| crystal | space group | system | functional | result |
|---|---|---|---|---|
| AgAuNiSb | P3m1 | - | PET-OMat-S (machine-learned potential) | volume 19 Å3/atom |
| Ni2Al3 | P63/mmc | at p = 6 GPa | r2SCAN | density of states within about 0.2 eV of the Fermi energy 0.422 states/eV per atom |
| Ti4Mo3 | I4/mmm | - | r2SCAN | density ρ 6.976 g/cm^3; mean nearest-neighbor separation 2.707 Å; unit-cell edge length a 3.174 Å; c lattice constant 22.65 Å; average distance from the Ti site to its 8 nearest neighbors 2.813 Å |
| FePt3Cu2 | P4/mmm | - | SOGGA | net spin moment 0.7 Bohr magnetons per atom |